Compound & Space group & Case & Functional & Remark & Result \\
\hline
Ir2PtNiAl2 & P4mm & fixed Co2PtNiAl2 cell & HSE06 hybrid DFT & - & calculated bandgap energy 0.00 eV \\
Sc2SnSiO7 & Cm & fixed Sc2SnGeO7 cell & RS-DDH & - & calculated bandgap energy 6.66 eV \\
Nb2Zn & I4/mmm & - & DFT (PBEsol) & without LO-TO splitting & highest phonon wavenumber at q = 0 (without LO–TO splitting) 209 cm⁻¹ \\
Nb3Mo4 & R3m & - & DFT (PBEsol) & without LO-TO splitting & highest phonon wavenumber at q = 0 (without LO–TO splitting) 256 cm⁻¹ \\
CaLa2InS & P4/mmm & - & r2SCAN+D3(BJ)-ATM & - & mean density of states in a window of roughly ±0.4 eV centred on E_F 0.581 states/eV per atom \\
In2Al3N2Sb3 & R3m & - & DFT-LDA & - & calculated bandgap energy 0.00 eV \\
LiCd2AlSe4 & I-4 & at 2 GPa & MS1 & - & calculated minimum direct energy gap 2.350 eV \\
Al4Te4BrClI2 & P1 & - & r2SCAN+D3(BJ)-ATM & - & E_form -0.89 eV/atom \\
TaTi2C & P6_3/mmc & - & MACE-MPA-0 (machine-learned potential) & without LO-TO splitting & highest phonon wavenumber at q = 0 (without LO–TO splitting) 592 cm⁻¹ \\
CaMg3Sb2N6 & P1 & - & PET-OMat-S (machine-learned potential) & - & polycrystalline shear modulus in the Voigt-Reuss-Hill approximation 51.04 GPa; E_VRH 131.7 GPa; Voigt-Reuss-Hill Poisson ratio ν_VRH 0.290; longitudinal acoustic velocity (polycrystalline average) 6.464 km s⁻¹; polycrystalline shear wave velocity 3.517 km s⁻¹; Debye temperature derived from elastic moduli 476.0 K \\
TiCr3 & Immm & - & DFT (PBEsol) & - & frequency of the lowest Γ-point optical mode (negative values denote imaginary frequencies) 218.3 cm⁻¹ \\
AuRhO2 & R-3m & - & DFT-LDA & - & frequency of the lowest Γ-point optical mode (negative values denote imaginary frequencies) 104.1 cm⁻¹ \\
Sb4Se3 & Pnma & at 0.5 GPa & r2SCAN+D3(BJ) & - & maximum first-shell bond length around antimony 2.880 Å; volumetric strain -3.950 % \\
SrCu2In2 & I4/mmm & - & HSE06 hybrid DFT & - & mean density of states in a window of roughly ±0.2 eV centred on E_F 0.413 states/eV per atom \\
BaScP & P4/nmm & - & HSE06 hybrid DFT & - & mean density of states in a window of roughly ±0.4 eV centred on E_F 0.581 states/eV per atom \\
RhScAl2S6 & R-3 & - & r2SCAN meta-GGA & - & hole eff. mass (directional harmonic avg.) 1.714 m₀; frequency of the highest optical mode at Γ in the computed cell 388.9 cm⁻¹; excess enthalpy over a mechanical mixture of R-3 RhAl3S6 and R-3 RhSc3S6 25.42 meV/atom \\
Ba2MgO3 & Immm & - & mBEEF & - & effective mass of electrons 0.54 m₀ \\
CaHfF6 & C2/m & - & DSH & - & calculated bandgap energy 14.06 eV \\
GaAlPSb & P-4m2 & at 4.5 GPa & MS0 & - & cell volume per atom 23.1 Å3/atom \\
LaYInGa & P4mm & - & MACE-MPA-0 (machine-learned potential) & - & frequency of the lowest Γ-point optical mode (negative values denote imaginary frequencies) 76.04 cm⁻¹ \\
Ga4AlAs5 & I-4 & - & DFT-LDA & doubtful: it includes the strain energy of another functional's geometry & E_form -0.36 eV/atom \\
ScAgW2O8 & I-4m2 & at 7.5 GPa & CHGNet 0.3.0 (machine-learned potential) & - & cell volume per atom 13.4 Å3/atom \\
anti-ThCr2Si2-type Gd2BiO2 & - & - & BLYP+U & - & mean density of states in a window of roughly ±0.2 eV centred on E_F 0.131 states/eV per atom; electron spin polarization in an energy window around E_F -0.91 %; maximum site-projected spin moment 6.848 μB \\
Mg4GeTe3S2 & Cm & - & r2SCAN meta-GGA & - & volumetric mass density 4.297 g/cc; avg. NN distance r_NN 2.604 Å; lattice constant a 12.73 Å; cell parameter along the b axis 5.732 Å; lattice constant c 9.040 Å; lattice parameter β (conventional cell) 133.7 degrees \\